Simulation summary

Within DFT-r2SCAN, the Mg-Ag-In compound Mg₆Ag₁₀In [#162] is found to have an interband contribution to ε_2 at 0.5 eV of 112, an interband contribution to ε_2 at 0.75 eV of 49, an interband contribution to ε_2 at 1 eV of 24, an interband contribution to ε_2 at 1.25 eV of 16, an interband contribution to ε_2 at 1.5 eV of 11 and an interband contribution to ε_2 at 2 eV of 12.

C₈H₅KO₄ [#29] was studied in r2SCAN+rVV10, where its hole mass parallel to the c-axis equals 8.4 m₀ and its hole effective mass along a equals 16 m₀.

Within DFT-r2SCAN, the Fe-Ru-Rh-Sn compound FeRuRhSn [#216] is found to have a plasma frequency of 4.08 eV, a √⟨v_F²⟩ of 4.28 ×10⁵ m/s, a product of electrical resistivity ρ and carrier mean free path λ of 18.5 ×10⁻¹⁶ Ω m² and a transport spin polarization P_t of 85 %.

Within DFT-r2SCAN, Hf₂AsPS₂ [#44] is found to have an average Bader charge of Hf of 2.02 e, an average Bader charge of As of -0.75 e, an average Bader charge of P of -0.99 e and an average Bader charge of S of -1.14 e.

LiMg3(PO4)(P2O7) [Pnma] was studied in DFT-HSE06, where its calculated minimum vertical gap between the valence and conduction bands equals 7.47 eV and its calculated band gap with SOC equals 7.47 eV.

Within r2SCAN+U, KCu2H3P2O8F2 [C2/m] is found to have a magnetic moment per atom of 0.00 μB/atom.

Within DFT-r2SCAN, Ce₃Ir₂Cu₂Si₄ (cerium iridium copper silicide) [#71] is found to have a mean Bader atomic volume of cerium of 20.2 Å^3, a mean Bader atomic volume of iridium of 21.0 Å^3, a mean Bader atomic volume of copper of 17.5 Å^3 and a mean Bader atomic volume of silicon of 16.7 Å^3.

Within DFT-HSE06, Sr₂ZnSb₂ (strontium zinc antimonide) [#36] is found to have a calculated minimum vertical gap between the valence and conduction bands of 1.09 eV, a calculated band gap with SOC of 0.75 eV and a calculated direct band gap with SOC of 0.90 eV.